Calculated properties

Compound  Space group  System  Functional  Remark  Result
hexagonal delafossite YCuO2  -  point defect Ta_Y, 25% Ta  MS2  doubtful  net spin magnetization integrated over the cell 0.469 Bohr magnetons; largest atomic spin magnetic moment 0.281 Bohr magnetons
γ2-Mn5Al8  R3m  -  MGGAC  -  N(E) within ~0.4 eV of EF 0.448 states/eV per atom; spin polarization near the Fermi level -22.92 %; largest atomic spin magnetic moment 3.439 Bohr magnetons
tetragonal Sr2RuZnO6  I4/m  neutral point defect V_O (6-fold site), 40-atom cell  PBEsol+DMFT  -  largest lasting magnetic moment of any d shell in the paramagnetic regime 2.246 Bohr magnetons; largest instantaneous d-shell magnetic moment 2.589 Bohr magnetons
rhombohedral Cr9Ru4  R-3m  point defect Pt_Ru (16-fold site), 1 in 16  HSE06  doubtful: the cell isn't fully relaxed  N(E) within ~0.4 eV of EF 0.589 states/eV per atom
monoclinic Sc4PAsBi2  P2/m  neutral point defect V_Bi (site 2 of 2), 32-atom cell  LDA  -  N(E) within ~0.4 eV of EF 0.424 states/eV per atom
CoRhF6  R-3  (11-20) surface, 5.0 Å film  r²SCAN  doubtful: the reference from which the result counts may be unsound  surface energy σ 0.86 J/m²
tetragonal Ba2Ag4Sn3Bi  P-4m2  -  HSE06  -  N(E) within ~0.4 eV of EF 0.395 states/eV per atom
ZrSnPtSe5S  Cm  -  r²SCAN+rVV10  -  S–neighbour distance averaged over the 3 closest atoms 2.467 Å; Se–neighbour distance averaged over the 3 closest atoms 2.663 Å
tetragonal Pd5Cu4  I4/mmm  (110)-oriented surface, 5.7 Å film  PET-OMat-S (machine-learned potential)  -  surface energy σ 1.50 J/m²
γ-silicon nitride  Fd-3m  point defect Nb_Si (6-fold site), 16.7% Nb  PBEsol+SOC  doubtful: the moment doesn't fit the electron count, so bands are partly filled on this k-mesh  net spin magnetization integrated over the cell 0.641 Bohr magnetons; largest atomic spin magnetic moment 0.422 Bohr magnetons; largest single-atom μ_orb (magnitude) 0.007 Bohr magnetons
delafossite copper gallium oxide  R-3m  point defect Na_Ga, 14.3% Na  r²SCAN  -  net spin magnetization integrated over the cell 2 Bohr magnetons; largest atomic spin magnetic moment 0.261 Bohr magnetons
monoclinic Ge3Sb2Se3Te3  Cm  -  HSE06  -  N(E) within ~0.4 eV of EF 0.172 states/eV per atom